Simulation summary

| Formula | Method | Remark | Density [g/cm³] | Young's modulus [GPa] | Mean coordination | Mean bond length [Å] | Formation energy [eV/atom] |
|---|---|---|---|---|---|---|---|
| melt-quenched amorphous Se-Te-Ge (30 at.% Te and 5 at.% Ge, balance Se) | r2SCAN+rVV10 | a learned potential made the glass | 4.789 | 15.7 | 2.17 | 2.512 | 0.0601 |